Simulation summary

harmonic transition-state theory on optB88-vdW//rev-vdW-DF2 gives AlH(CH₃)₂I* → AlH(CH₃)₂* + I* on θ-CuAl₂(101) (Al/Cu-terminated) (remark: the same calculation in rev-vdW-DF2 missed its lab check on barriers; a bond is so stretched that an adsorbate may be little more than its pieces; the barrier may be far too high, as the path may not begin at the reactant's lowest pose) a log₁₀ of the forward rate constant k_f (s⁻¹) at 200 °C of 9.1, a log₁₀ of the forward rate constant k_f (s⁻¹) at 300 °C of 9.7 and a log₁₀ of the forward rate constant k_f (s⁻¹) at 400 °C of 10.2.
r2SCAN+rVV10 predicts that a polar Pca2_1 HfO₂(111) slab between the (0001) faces of two ruthenium electrodes shorted together (6 cation planes thick, hcp Ru strained to fit the film, abrupt single-domain model, polarization counted from cubic fluorite, with 1 O removed for each outermost cation at its top interface, polarized away from the top interface, at the interface that the polarization points away from) (remark: not checked against measurements) has a number of contacts from film O to electrode Ru, normalized by interface area of 2.2 per nm², a minimum O(film)–Ru(electrode) interatomic distance d_min of 2.25 Å, a mean contact distance between the film's oxygen and the electrode's ruthenium atoms of 2.25 Å, a number of contacts from film Hf to electrode Ru, normalized by interface area of 37.9 per nm², a minimum Hf(film)–Ru(electrode) interatomic distance d_min of 2.55 Å and a mean contact distance between the film's hafnium and the electrode's ruthenium atoms of 3.11 Å.